{"compound": "Ga2Al3Sb5", "space_group": "Cm, No. 8", "system": "-4.5% biaxial (001) strain at constant perpendicular cell length", "method": "GLLB-SC", "remark": "doubtful", "average electron effective mass [m_0]": 0.30}
{"compound": "LiScSTe", "space_group": "Pmm2", "method": "revTPSS", "volume [A^3/atom]": 22.3}
{"compound": "2H-CuGaO2", "space_group": "P6_3/mmc, No. 194", "method": "PBE+D4", "remark": "doubtful: it includes the strain energy of another functional's geometry", "energy relative to the Cmmm phase (form 1) [meV per atom]": -251.4}
{"compound": "Ti2SnCN2", "space_group": "P3m1, No. 156", "method": "MACE-MPA-0 (machine-learned potential)", "K0 [GPa]": 199}
{"compound": "GdAlO3", "space_group": "R-3c", "system": "+2% uniaxial strain along [1-100]", "measured": "unstrained GdAlO3 (perovskite, Pnma): density = 7.44 g/cm³ (from unit-cell volume)", "method": "GGA-PBE", "remark": "doubtful: the cells may differ in a second way, such as a distortion that only some of them made, so their differences needn't come from the stated change", "cell length a [angstrom]": 5.408, "cell parameter along the c axis [angstrom]": 12.85, "calculated density [g/cc]": 7.210, "average nearest-neighbor distance ⟨dNN⟩ [angstrom]": 1.987, "minimum first-shell coordination distance d_min of O [angstrom]": 1.898, "largest O–ligand distance in the first coordination shell [angstrom]": 1.952}
{"compound": "Fe2PtCo", "space_group": "Pmm2", "method": "r²SCAN", "DOS within ~0.4 eV of EF [states/eV per atom]": 0.757, "spin polarisation near the Fermi level [%]": -63.74, "maximum local spin moment [μ_B]": 3.028}
{"compound": "Mg2ZnO3", "space_group": "P-3m1, No. 164", "system": "(0001) biaxial strain, ε = +0.75%", "method": "GGA-PBEsol", "lattice strain Δd/d0 of the (0001) planes [%]": -0.402}
{"compound": "H2ZrMoO6", "space_group": "R-3, No. 148", "method": "PET-OMAD-S (machine-learned potential)", "volume [A^3/atom]": 9.0}